Computed values

compound; theory; remark; adsorption energy from the free atom, once it has entered or rearranged the surface [eV]
individual Ru adatom at the Mg(0001) B-step with triangular microfacets; r2SCAN+rVV10; "this method missed its lab check on metal adatoms; functionals disagree on its spin; one such structure, met by chance"; -5.744
single Co adatom on the Al(111) surface alloy with 25 at.% Bi in the outermost layer; r2SCAN+rVV10; "this method missed its lab check on metal adatoms; probably depends on the cell's size; the added element's arrangement is assumed; one such structure, met by chance"; -5.761
isolated Cr adatom on the clean p(2×2) buckled-dimer Si(100) surface; r2SCAN+rVV10; "this method missed its lab check on metal adatoms; probably depends on the cell's size; one such structure, met by chance"; -3.560